First-principles data

[PBE+U] cobalt blue (CoAl₂O₄): unit-cell edge length a = 8.179 Å; vs experiment: a = 8.103 Å (spinel, polycrystal)